Calculated properties

With TASK, we obtain for a Si vacancy near the interface of SiO2 on 4H-SiC(11-20) (2.3 Å into the 4H-SiC from interface 1, at a site bonded to 4 C) (remark: one site in one model; the same calculation in HSE06 missed its lab check) a transition level above valence band of 4H-SiC (-2/-3) of 2.78 eV.